First-principles data

Q: What does HSE06 give for TaIrPtNi [Pmmm, No. 47]?
A: The K0 is 295 GPa.

Q: What does PBEsol give for AgBTe2 [I-42d, No. 122]?
A: The electron band mass is 0.40 m_e.

Task: estimate the PET-OMAD-S (machine-learned potential) result for rhombohedral AgSbTe2 (remark: without LO-TO splitting).
Answer: highest Γ-point phonon frequency 147 cm-1

Q: What does PBEsol give for ScTa5 [P-62m, No. 189]?
A: The wavenumber of the lowest-lying optical phonon at the Brillouin zone centre (negative if imaginary) is -51.17 cm-1.

Q: What does r²SCAN give for Sr2N2Cl [C2/c, No. 15] ((001) biaxial strain, ε = -2%)?
A: The maximum first-shell bond length around nitrogen is 1.312 Å and the lattice strain Δd/d0 of the (001) planes is 1.276 %.

Q: What does r²SCAN give for Na2PbGeTeSe3 [Cm, No. 8]?
A: The volume per atom is 27 Å³/atom.

Q: What does r²SCAN give for Li3NbS4 [P-43m, No. 215] (remark: without LO-TO splitting)?
A: The highest Γ-point phonon frequency is 485 cm-1.

Measurements on NbN (δ, cubic, Fm-3m) at ambient pressure find a band gap of 0 eV (a metal, no gap).
Task: estimate the PBEsol result for delta′-NbN (at a pressure of 5 GPa).
Answer: calculated energy band gap 0.0 eV

Task: estimate the HSE06 result for TiGe [P213, No. 198] (same cell size and shape as CrGe) (remark: without LO-TO splitting).
Answer: highest Γ-point phonon frequency 385 cm-1

Q: What does PBEsol give for ScPtNiZn [F222, No. 22]?
A: The density of states within about 0.4 eV of the Fermi energy is 0.414 states/eV per atom.

Task: estimate the Stillinger-Weber (force field) result for Cd3ZnSeTe3 [Pmm2, No. 25].
Answer: K0 47 GPa

Task: estimate the HSE06 result for Mg3BN3 [P4/mmm] (started as Pmmm).
Answer: calculated energy band gap 1.2 eV